[HSE06 on r2SCAN+rVV10 geometries] periodic (111) heterostructure of alternating SrTiO3 and SrZrO3 perovskite layers, 1 and 3 cation planes in turn, stress-free (remark: not checked against measurements): energy measured from the phase-separated perovskites 0.25 SrTiO3 + 0.75 SrZrO3 = 59.2 meV per formula unit